First-principles data

Task: estimate the LAK on r2SCAN geometries result for an O atom (bonded to 1 In and 2 Ga; 2.46 Å from the defect) at an O vacancy holding one H (charge -1; as H on metal; the missing O was bonded to 1 In, 1 Ga and 1 Zn; nearest metals In at 1.9 Å, Ga at 2.1 Å, Zn at 2.1 Å, Ga at 2.8 Å and Ga at 3.2 Å) in am-InGaZnO4 (remark: such values missed their lab check; a learned potential made the glass; it may ionize in a larger cell; metals trap two of the electrons, and in HSE06 such forms are almost never as stable as charge +1).
Answer: ¹⁷O quadrupole coupling constant (C_Q) 6.32 MHz